Computed values

| Formula | System | Method | Remark | As–Se distance for the scissile bond (attacked to departing atom) [Å] | Interatomic distance from the attacked As center to the attacking H of the reacting molecule [Å] | H···H distance (attacking atom of the molecule to transferred atom) [Å] | Distance between the leaving Se and the transferred H [Å] |
|---|---|---|---|---|---|---|---|
| amorphous-phase As₂Se₃ | reaction As-Se + H2 → As-H + H-Se of one molecule with one As-Se bond, at a single As–Se bond (length 2.52 Å) picked for a low-lying product, the As attacked having 3 Se bonded and the Se leaving having 2 As, angled 87° to the bond, product structure | r²SCAN+rVV10 | a learned potential made the glass | 3.49 | 1.53 | 5.41 | 1.49 |